Calculated properties

ferroelectric orthorhombic hafnium oxide, Mg-Ti pair (MgHf–TiHf) by HSE06 → pairing energy for EF = Ev + Eg/2 (energy released on pairing) 0.25 eV